{"compound": "amorphous InGaZnO4 of low density (5.24 g/cm³)", "system": "O atom (bonded to 2 In and 2 Zn; 2.81 Å from the defect) at an O vacancy (charge +2; the missing O was bonded to 1 In, 1 Ga and 1 Zn; nearest metals Ga at 2.1 Å, In at 2.4 Å, Zn at 2.4 Å, Zn at 2.8 Å and In at 3.2 Å)", "method": "r2SCAN", "remark": "not checked against measurements; a learned potential made the glass; without the cell's charged background, about 0.2 eV higher per unit of positive charge; with the core hole its sign may differ", "initial-state chemical shift of the O 1s binding energy from its mean in the defect-free film [eV]": 0.12, "initial-state chemical shift of the O 1s XPS binding energy from the same atom's defect-free value [eV]": -0.16}